Computed values

Crystal & Space group & System & Functional & ΔE_sub [eV] \\
\hline
Sr2Rh4NiSb3 & C222, no. 21 & silver-on-rhodium substitution (site 2 of 3), 1 in 12 & PET-OMat-S (machine-learned potential) & 1.07 \\
La2Cu2P3 & P-1, no. 2 & antimony-on-phosphorus substitution (8-fold site), 1 in 12 & r²SCAN & 1.00 \\
YZnGa2 & P4/mmm & Ca substituting for Y, 1 in 8 & r²SCAN & 1.16 \\
YSc2ZrSb2 & I4mm & W substituting for Zr, 1 in 5 & r2SCAN+SOC & 3.33 \\